Computed values

antipolar orthorhombic (Pbca) ZrO2 with Y on 12.5% of the cation sites and Ta on 12.5% of the cation sites, stress-free, one quasi-random Zr24Y4Ta4O64 cell by r²SCAN (remark: not checked against measurements) => energy difference from the polar Pca2_1 phase, E − E(Pca2_1) -7.7 meV per formula unit
antipolar Pbca phase of HfO₂, fully relaxed cell by r²SCAN+rVV10 (remark: not checked against measurements) => energy difference from the polar Pca2_1 phase, E − E(Pca2_1) -19.8 meV per formula unit
aluminum-doped monoclinic HfO₂ (P21/c) with a dopant cation fraction of 12.5%, compensating oxygen vacancies at a site fraction of 3.12% and the dopants filling neighboring cation planes one by one along the polar phase's c direction, unstrained Hf₂₈Al₄O₆₂ supercell by r²SCAN (remark: not checked against measurements) => energy difference from the polar Pca2_1 phase, E − E(Pca2_1) -41.0 meV per formula unit
t-phase Hf₀.₅Zr₀.₅O₂ (P42/nmc) with 6.25% Cr (cation-site basis) and 1.56% compensating O vacancies (O-site basis), stress-free, Hf₁₅Zr₁₅Cr₂O₆₃ SQS supercell, one configuration by r²SCAN (remark: the same calculation in r2SCAN+rVV10 missed its lab check; the tetragonal cell is distorted, and is tetragonal only on average) => energy difference from the polar Pca2_1 phase, E − E(Pca2_1) 42.8 meV per formula unit
(Lu, Nb)-codoped t-ZrO₂ (P42/nmc) with dopants on 12.5% and 12.5% of cation sites, respectively, stress-free, Zr₂₄Lu₄Nb₄O₆₄ SQS supercell, one configuration by LDA (remark: the same calculation in r2SCAN+rVV10 missed its lab check) => energy difference from the polar Pca2_1 phase, E − E(Pca2_1) -11.9 meV per formula unit
P21/c monoclinic ZrO₂ with 3.12% Al and 3.12% Ga cation-site substitution and 1.56% compensating O-site vacancies, stress-free, Zr₃₀AlGaO₆₃ SQS supercell, one configuration by LDA (remark: not checked against measurements) => energy difference from the polar Pca2_1 phase, E − E(Pca2_1) -34.9 meV per formula unit
monoclinic (P21/c) ZrO2 with Y on 12.5% of the cation sites and compensating vacancies on 3.12% of the O sites, stress-free, one quasi-random Zr28Y4O62 cell by r²SCAN+rVV10 (remark: not checked against measurements; a more distorted form of the stress-free polar phase is lower) => energy difference from the polar Pca2_1 phase, E − E(Pca2_1) -29.4 meV per formula unit
Ga/F co-substituted tetragonal ZrO₂ of space group P42/nmc, with Ga on 3.12% of cation sites and F on 1.56% of anion sites, stress-free, Zr₃₁GaO₆₃F SQS supercell, one configuration by r²SCAN+rVV10 (remark: this method missed its lab check) => energy difference from the polar Pca2_1 phase, E − E(Pca2_1) 15.5 meV per formula unit
beryllium-doped HfO₂, monoclinic P21/c polymorph, 3.12% cation-site substitution, 1.56% of O sites vacant as compensation, stress-free, Hf₃₁BeO₆₃ SQS supercell, one configuration by PBEsol (remark: not checked against measurements) => energy difference from the polar Pca2_1 phase, E − E(Pca2_1) -65.3 meV per formula unit
monoclinic (P21/c) HfO2 with Y on 6.25% of the cation sites, Ce on 3.12% of the cation sites and compensating vacancies on 1.56% of the O sites, stress-free, one quasi-random Hf29Y2CeO63 cell by r²SCAN+rVV10 (remark: not checked against measurements) => energy difference from the polar Pca2_1 phase, E − E(Pca2_1) -24.0 meV per formula unit
non-polar orthorhombic (Pbcn) HfO2 with Cd on 6.25% of the cation sites and compensating vacancies on 3.12% of the O sites, stress-free, one quasi-random Hf30Cd2O62 cell by PBEsol (remark: not checked against measurements) => energy difference from the polar Pca2_1 phase, E − E(Pca2_1) 106.1 meV per formula unit
co-substituted antipolar Pbca-ZrO₂ with Nb at a cation fraction of 12.5% and N at an anion fraction of 6.25%, stress-free, Zr₂₈Nb₄O₆₀N₄ SQS supercell, one configuration by PBEsol (remark: not checked against measurements) => energy difference from the polar Pca2_1 phase, E − E(Pca2_1) -2.7 meV per formula unit
tetragonal (P42/nmc) ZrO2 with Ga on 3.12% of the cation sites and Ta on 3.12% of the cation sites, stress-free, one quasi-random Zr30GaTaO64 cell by r²SCAN (remark: the same calculation in r2SCAN+rVV10 missed its lab check) => energy difference from the polar Pca2_1 phase, E − E(Pca2_1) 14.4 meV per formula unit
ZrO₂:Al,F (P21/c monoclinic) with 6.25% cation-site Al and 3.12% anion-site F, stress-free, Zr₃₀Al₂O₆₂F₂ SQS supercell, one configuration by r²SCAN+rVV10 (remark: not checked against measurements) => energy difference from the polar Pca2_1 phase, E − E(Pca2_1) -32.6 meV per formula unit
Lu,Nb co-doped antipolar orthorhombic Pbca HfO₂ with 6.25% Lu and 6.25% Nb on the cation sites, stress-free, Hf₂₈Lu₂Nb₂O₆₄ SQS supercell, one configuration by HSE06 on r²SCAN+rVV10 geometries (remark: not checked against measurements) => energy difference from the polar Pca2_1 phase, E − E(Pca2_1) -11.3 meV per formula unit
In-substituted Pbca HfO₂ (antipolar orthorhombic), In/(all cations) = 12.5%, compensating O vacancy site fraction = 3.12%, stress-free, Hf₂₈In₄O₆₂ SQS supercell, one configuration by HSE06 on r²SCAN+rVV10 geometries (remark: not checked against measurements) => energy difference from the polar Pca2_1 phase, E − E(Pca2_1) -6.7 meV per formula unit
t-phase HfO₂ (P42/nmc) with 3.12% Mn (cation-site basis) and 1.56% compensating O vacancies (O-site basis), stress-free, Hf₃₁MnO₆₃ SQS supercell, one configuration by PBEsol (remark: the same calculation in r2SCAN+rVV10 missed its lab check) => energy difference from the polar Pca2_1 phase, E − E(Pca2_1) 57.0 meV per formula unit
monoclinic HfO₂, space group P21/c, with Sc on 12.5% and Nb on 12.5% of cation sites, stress-free, Hf₂₄Sc₄Nb₄O₆₄ SQS supercell, one configuration by LDA (remark: not checked against measurements) => energy difference from the polar Pca2_1 phase, E − E(Pca2_1) -49.7 meV per formula unit
P21/c monoclinic HfO₂ with 12.5% Gd and 6.25% Ti cation-site substitution and 3.12% compensating O-site vacancies, stress-free, Hf₂₆Gd₄Ti₂O₆₂ SQS supercell, one configuration by PBEsol (remark: not checked against measurements; the polar phase is strongly distorted) => energy difference from the polar Pca2_1 phase, E − E(Pca2_1) -30.7 meV per formula unit
co-substituted antipolar Pbca-HfO₂ with Sc at a cation fraction of 6.25% and F at an anion fraction of 3.12%, stress-free, Hf₃₀Sc₂O₆₂F₂ SQS supercell, one configuration by HSE06 on r²SCAN+rVV10 geometries (remark: not checked against measurements) => energy difference from the polar Pca2_1 phase, E − E(Pca2_1) -11.8 meV per formula unit
monoclinic (P21/c) ZrO2 with Zn on 3.12% of the cation sites and compensating vacancies on 1.56% of the O sites, stress-free, one quasi-random Zr31ZnO63 cell by LDA (remark: not checked against measurements) => energy difference from the polar Pca2_1 phase, E − E(Pca2_1) -39.1 meV per formula unit
monoclinic (P21/c) ZrO2 with Y on 6.25% of the cation sites, Si on 3.12% of the cation sites and compensating vacancies on 1.56% of the O sites, stress-free, one quasi-random Zr29Y2SiO63 cell by HSE06 on r²SCAN+rVV10 geometries (remark: not checked against measurements) => energy difference from the polar Pca2_1 phase, E − E(Pca2_1) -53.5 meV per formula unit
t-phase Hf₀.₅Zr₀.₅O₂ (P42/nmc) with 18.8% Dy (cation-site basis) and 4.69% compensating O vacancies (O-site basis), stress-free, Hf₁₃Zr₁₃Dy₆O₆₁ SQS supercell, one configuration by PBEsol (remark: the same calculation in r2SCAN+rVV10 missed its lab check; the polar phase is strongly distorted; a more distorted form of the stress-free polar phase is lower; the tetragonal cell is distorted, and is tetragonal only on average; nearer to cubic than to tetragonal) => energy difference from the polar Pca2_1 phase, E − E(Pca2_1) -69.2 meV per formula unit
antipolar Pbca HfO₂ co-doped with 3.12% Y and 3.12% Sc on the cation sublattice and charge-compensated by 1.56% vacancies on the O sublattice, stress-free, Hf₃₀YScO₆₃ SQS supercell, one configuration by HSE06 on r²SCAN+rVV10 geometries (remark: not checked against measurements) => energy difference from the polar Pca2_1 phase, E − E(Pca2_1) -9.1 meV per formula unit